{"formula": "tBuNH2 adsorbed on bare Rh(111)", "case": "1.01 intact molecules per nm²", "xc": "rev-vdW-DF2", "shortest bond from adsorbate N to surface Rh [Å]": 2.16}